[hybrid DFT (HSE06)] Si vacancy with added H near the interface of SiO2 on the polar faces of 4H-SiC, depth 3.2 Å in the 4H-SiC, SiO2 on Si-face (0001), interface 1 (remark: one site in one model; one charge is only metastable; the defect moves or rebonds away from this site; this method missed its lab check): +2/+1 CTL referenced to the 4H-SiC VBM = -0.05 eV